DFT-HSE06 gives the (Mn_Ga–Be_i) defect complex in wurtzite GaN (remark: shallow levels aren't counted) a maximum stable charge of 3 e and a most negative stable charge state of 1 e. DFT-HSE06 gives Al on Zn's site next to a vacancy of Se in zinc-blende ZnSe (F-43m) (remark: shallow levels aren't counted) a maximum stable charge of 3 e. DFT-HSE06 predicts that the (Ge_Ga–H_i) defect complex in monoclinic Ga2O3 (remark: shallow levels aren't counted) has a maximum stable charge of 2 e and a most negative stable charge state of 0 e. DFT-HSE06 gives the (Si_Hf–Ti_Hf) defect complex in zircon-type HfSiO4 (remark: the host may rearrange around Si_Hf–Ti_Hf(+2); shallow levels aren't counted) a maximum stable charge of 2 e. DFT-HSE06 predicts that the (Lu_Hf–W_Hf) defect complex in m-HfO2 (remark: shallow levels aren't counted) has a maximum stable charge of 1 e and a most negative stable charge state of -2 e. DFT-HSE06 predicts that P on Si's site in Si2N2O (Cmc21) (remark: shallow levels aren't counted) has a maximum stable charge of 1 e. DFT-HSE06 predicts that the (F_i–F_i) defect complex in diamond cubic Si (Fd-3m, cubic) (remark: shallow levels aren't counted) has a maximum stable charge of 2 e and a most negative stable charge state of 0 e. DFT-HSE06 predicts that the (Si_As–H_i) defect complex in zinc-blende BAs (remark: shallow levels aren't counted) has a maximum stable charge of 0 e and a most negative stable charge state of -2 e. DFT-HSE06 gives the (V_Ge–H_i) defect complex in zinc-blende Si0.5Ge0.5 (ordered alloy phase) (remark: v_Ge–H_i(0) can rearrange into a lower defect; shallow levels aren't counted) a maximum stable charge of 0 e. DFT-HSE06 gives the (Y_Ge–H_i) defect complex in hexagonal GeO2 (remark: the host may rearrange around Y_Ge–H_i(+2); shallow levels aren't counted) a maximum stable charge of 2 e. DFT-HSE06 gives the (O_C–V_C) defect complex in beta-SiC (remark: shallow levels aren't counted) a maximum stable charge of 4 e and a most negative stable charge state of 0 e. DFT-HSE06 gives the (B_Si–Mg_Si) defect complex in β-Si3N4 (remark: the host may rearrange around B_Si–Mg_Si(+1); shallow levels aren't counted) a maximum stable charge of 1 e.